HSE06 gives Ni3Ti2 (space group I4/mmm, #139) a volume of 13 Å³ per atom.

GGA-PBEsol predicts that Cu2BeSiSe2S2 (space group Amm2, #38) (superlattice with a 3 + 3 repeat) has a volume of 18 Å³ per atom.

GGA-PBEsol gives ordered NbMo2.5W2.5 (space group P2/c, #13) (superlattice with a 2 + 2 repeat) a volume of 16 Å³ per atom.

GGA-PBEsol predicts that Cu2AuGaS4 (space group I-42m) has a volume of 19 Å³ per atom.

vdW-DF3-opt1 predicts that Cr4VNb (space group F-43m, #216) (superlattice with a 1 + 1 repeat) has a volume of 13 Å³ per atom.

SevenNet-l3i5 (machine-learned potential) gives Zn2YLaAs2O2 (space group P2_1/m, #11) (superlattice with a 2 + 2 repeat) a volume of 19 Å³ per atom.

GGA-PBEsol gives Cu2CaBaAsSb (space group Pmma, #51) (superlattice with a 1 + 1 repeat) a volume of 24 Å³ per atom.

PET-OMat-S (machine-learned potential) gives Cu2GeSSe2 (space group Cmc2_1, #36) a volume of 21 Å³ per atom.